DFT results

formula; space group; functional; E_f [eV per atom]
Ba3SiS; Pnma; r2SCAN+rVV10; -1.20